- Ba₂Ca₂BiSbO [I4mm, no. 107]: r2SCAN+rVV10 ratio of bulk to shear moduli (K/G) 1.53, P-wave velocity VP 3.87 km s⁻¹, transverse speed of sound 2.29 km s⁻¹, mean sound velocity vm 2.53 km s⁻¹, characteristic Debye temperature Θ 241 K, minimum lattice thermal conductivity 0.48 W/(m·K)
- Cu₂Mn(PO₄)₂ [P1, no. 1]: r2SCAN+U ratio of bulk to shear moduli (K/G) 2.10, P-wave velocity VP 5.78 km s⁻¹, transverse speed of sound 3.12 km s⁻¹, mean sound velocity vm 3.48 km s⁻¹, characteristic Debye temperature Θ 461 K, minimum lattice thermal conductivity 1.3 W/(m·K)